crystal & space group & case & theory & remark & result \\
\hline
CaHf(PO$_4$)$_2$ & C2/m & neutral vacancy on the O sublattice & r²SCAN & - & vacancy-induced Δμ$_{tot}$ 0.00 Bohr magnetons \\
Be$_{15}$FeO$_{16}$ & Cm & - & PBE0 & - & average volume per atom 7.1 Å^3/atom \\
Zr4Zn3 & P6/mmm & - & r²SCAN & - & formation energy from the elements -0.26 eV per atom \\
Co21Ge2B6 & Fm-3m & - & r²SCAN & - & compression modulus 239 GPa \\
MgGaO(BO$_3$) & Pnma & - & HSE06 & - & calculated direct band gap 5.30 eV; calculated E$_g$^SOC 5.28 eV \\
MnSeO3 & Pnma & - & HSE06 & - & calculated direct band gap 4.61 eV \\
ε-Cu$_3$Sn & Pmmn & temperature: 800 & PET-MAD & - & difference between the highest and lowest coefficients of linear thermal expansion along the lattice axes over 300–800 K, from molecular dynamics with a universal machine-learning interatomic potential 15.1 ×10⁻⁶ K⁻¹ \\
antiperovskite La$_3$PbC (310) surface & - & - & r2SCAN+rVV10 & - & vacuum work function 2.58 eV \\
AgTa$_2$Te$_4$ & C2/m & - & HSE06 & - & calculated electronic band gap 0.00 eV \\
La4S3I & P63/mmc & - & r²SCAN & - & magnetization M 0.00 μ_B/atom \\
Ba$_2$VO$_4$ & P2$_1$/c & - & HSE06 & - & calculated electronic band gap 2.53 eV \\
Li2TaNbO6 & R3 & - & r²SCAN & - & ε(0) 36.9 \\
Pd$_{25}$Ge$_9$ & P$\bar{3}$ & - & r²SCAN & - & formation energy from the elements -0.44 eV per atom \\
Fe$_2$Ni$_9$Cu (113) surface & P4/mmm & - & r²SCAN & - & vacuum work function 4.96 eV \\
Mg6CdIn & P-6m2 & - & r²SCAN & - & {0001} Wulff area fraction 25.7 % \\
CaYHfCu$_4$Ge$_4$ & Imm2 & - & r²SCAN & - & average volume per atom 16.9 Å^3/atom \\
β-Co2As2O7 & C2/m & - & r²SCAN & - & formation energy from the elements -1.28 eV per atom \\
MgCdSn$_2$P$_4$ & I$\bar{4}$ & neutral vacancy on the Cd sublattice & r2SCAN+rVV10 & unsure & vacancy-induced Δμ$_{tot}$ 0.00 Bohr magnetons \\
AgCd2InSe4 & I-42m & temperature: 300 & HSE06 & - & κ$_L$ along the highest-κ$_L$ direction (BTE, HSE06, 300 K) 3.11 W/mK; average isotopically pure lattice thermal conductivity at room temperature (BTE, HSE06) 3.07 W/mK; four-phonon scattering fraction for heat-carrying phonons at room temperature (BTE, HSE06) 30.6 %; κ-weighted median phonon MFP (HSE06, BTE, 300 K) 131.7 nm; HSE06 lattice thermal conductivity in the a direction at room temperature from the phonon BTE 3.02 W/mK; lattice thermal conductivity along the b axis at room temperature from the Boltzmann transport equation with HSE06 3.02 W/mK \\
TiSnS$_2$ & R$\bar{3}$m & - & r²SCAN & - & average volume per atom 21.2 Å^3/atom \\
Ba$_2$CuScO$_4$ (101) surface & P4/mmm & - & r2SCAN+U+rVV10 & - & VBM depth below vacuum 3.47 eV \\
Ba$_2$BiIrO$_6$ (10$\bar{1}$1) surface & R$\bar{3}$ & - & r²SCAN & - & surface energy σ 0.58 J/m^2 \\
Zn$_{15}$SnTa$_8$N$_{24}$ & P1 & - & HSE06 & - & calculated E$_g$^SOC 1.59 eV; ρ 7.70 g/cm³; signed distance to the hull of all other phases (positive above) 59 meV atom⁻¹ \\
ordered Ga$_{0.25}$Al$_{0.75}$As & I$\bar{4}$3m & - & r²SCAN & - & lowest antisite pair formation energy 0.00 eV \\